CuPtAl2 [Cmmm], on the lattice of IrPtAl2 | vdW-DF-cx | density of electronic states g(E) within roughly 0.2 eV on either side of the Fermi level 0.274 states/eV per atom | mean Fermi speed 8.189 10⁵ m/s